Simulation summary

Task: estimate the DFT (PBEsol) result for ordered Ge1.5Si1.5N4 [No. 6] ([100] axis strained uniaxially by -1.5%).
Answer: maximum distance from N to its first-shell neighbors 1.852 Å and mean lateral strain ε_lat 0.429 %

Q: What does DFT-LDA give for 2H-tungsten diselenide ((0001) biaxial strain, ε = -1%)?
A: The average electron effective mass is 0.41 m_0.